Simulation summary

Task: estimate the rev-vdW-DF2 result for ordered W0.5Mo0.5PBr in P-6m2, No. 187 (at 2 GPa).
Answer: DOS near EF (about ±0.2 eV) 0.932 states/eV per atom

Task: estimate the r2SCAN+rVV10 result for LiPd2Sn in Fm-3m, No. 225.
Answer: DOS near EF (about ±0.2 eV) 0.376 states/eV per atom and mean Fermi velocity ⟨vF⟩ 9.194 10⁵ m/s

Q: What does MS2 give for HfTiNb2C2N2 in P3m1 (+2% uniaxial strain along [11-20], other dimensions held)?
A: The DOS near EF (about ±0.2 eV) is 0.215 states/eV per atom.

Q: What does vdW-DF-C09 give for zinc-blende GaBi in F-43m?
A: The DOS near EF (about ±0.2 eV) is 0.102 states/eV per atom.

Task: estimate the r²SCAN result for Sc2In in P63/mmc (on the lattice of Y2In).
Answer: DOS near EF (about ±0.2 eV) 1.346 states/eV per atom

Q: What does GGA-PBEsol give for SnTiC2 in R-3m (-2.4% biaxial strain in the (0001) plane)?
A: The DOS near EF (about ±0.2 eV) is 0.228 states/eV per atom, the mean Fermi velocity ⟨vF⟩ is 5.331 10⁵ m/s, the elastic strain energy is 21.70 meV atom⁻¹ and the average in-plane stress (tensile positive) is -12.19 GPa.

Task: estimate the LDA result for BiRuO3 in R3c, No. 161 (-1.6% biaxial strain in the (0001) plane).
Answer: DOS near EF (about ±0.2 eV) 0.628 states/eV per atom, elastic strain energy 7.846 meV atom⁻¹ and average in-plane stress (tensile positive) -6.692 GPa

Task: estimate the AM05 result for Mn2Fe2PdNi3 in Pmmm, No. 47 (-0.75% uniaxial strain along [010]).
Answer: DOS near EF (about ±0.2 eV) 1.108 states/eV per atom, spin polarisation of the electronic states near the Fermi level -44.38 % and largest single-site spin moment (m_max) 3.216 μB